{"formula": "SrYTe2", "sg": "R-3m", "xc": "r2SCAN", "average volume per atom [Å³/atom]": 32.8}
{"formula": "Ca6ZnMnZr8O24", "sg": "R3", "xc": "r2SCAN", "average volume per atom [Å³/atom]": 13.2}